## IrPtSi2 (space group P2_1/m), (100)-plane biaxial strain: +0.75%
PBEsol results
cell volume per atom: 14.7 Å³/atom